Computed values

| Crystal | Method | Remark | Result |
|---|---|---|---|
| normal spinel MgIn$_{2}$S$_{4}$(100)/triclinic HfZrO$_{4}$(001) [baddeleyite (001)] junction | r2SCAN+rVV10 | - | W$_{sep}$ 1.04 J m⁻²; shortest interfacial contact distance 1.97 Å; interface dipole 0.08 eV |
| rhombohedral AgScO$_{2}$(0001)/rhombohedral MgPSe$_{3}$(0001) junction | r2SCAN+rVV10 | - | W$_{sep}$ 0.82 J m⁻²; shortest interfacial contact distance 2.47 Å; interface dipole -0.04 eV |
| cubic TaIr$_{3}$(100)/cubic Hg$_{3}$S$_{2}$Cl$_{2}$(100) junction | r2SCAN+rVV10 | this method failed a lab check: work of separation | W$_{sep}$ 3.38 J m⁻² |
| trigonal PtSe$_{2}$(0001)/hexagonal LaSeF(0001) junction | r2SCAN+rVV10 | this method failed a lab check: work of separation | W$_{sep}$ 0.21 J m⁻² |
| tetragonal Zr$_{3}$GeO$_{8}$(001)/trirutile-type Bi$_{2}$MgO$_{6}$(100) junction | r2SCAN+rVV10 | - | W$_{sep}$ 1.49 J m⁻²; shortest interfacial contact distance 2.11 Å; interface dipole 1.30 eV |
| orthorhombic Ca$_{3}$SiO(110)/orthorhombic BaAu$_{2}$P$_{4}$(011) junction | r2SCAN+rVV10 | - | W$_{sep}$ 1.74 J m⁻²; shortest interfacial contact distance 2.28 Å; interface dipole -1.66 eV |
| cubic SrO(100)/orthorhombic Sb$_{2}$Se$_{3}$(100) junction | r2SCAN+rVV10 | - | W$_{sep}$ 0.40 J m⁻²; shortest interfacial contact distance 2.00 Å; interface dipole -1.60 eV |
| Ca(111)/Ti$_{2}$N(110) (anti-rutile structure) | r2SCAN+rVV10 | - | W$_{sep}$ 1.83 J m⁻²; work of adhesion (limited to the metal's work of cohesion) 1.12 J m⁻²; contact angle θ 0 deg; interfacial spacing d 2.08 Å |